Calculated properties

With r²SCAN+rVV10, we obtain for TaNbSe [P4/nmm, #129] a net magnetic moment μ of 0.0 μB/atom.
With r2SCAN, we obtain for Ba2InAlO5 [P63/mmc, #194] a net magnetic moment μ of 0.0 μB/atom.
With r²SCAN+rVV10, we obtain for double perovskite tricalcium tungstate a net magnetic moment μ of 0.0 μB/atom.
With r2SCAN, we obtain for Zr2CN [P4/mmm, #123] a net magnetic moment μ of 0.0 μB/atom.